First-principles data

Q: What does r2SCAN+rVV10 give for K3Ge2I7 [#139]?
A: The mean Bader charge (K) is 0.87 e, the mean Bader charge (Ge) is 0.73 e and the mean Bader charge (I) is -0.58 e.